DFT results

[r²SCAN+D3(BJ)] Ni2Se3S (C2/m), -0.75% biaxial strain in the (010) plane: lattice constant a = 11.42 Å, lattice constant b = 3.508 Å, lattice constant c = 11.35 Å, density = 6.300 g/cm³, mean distance to the nearest neighbour = 2.325 Å, shortest distance from Ni to its first shell of neighbours = 2.238 Å
[HSE12s] Ru2PdNiSiGe3 (Cm): density of states within about 0.4 eV of the Fermi level = 0.223 states/eV per atom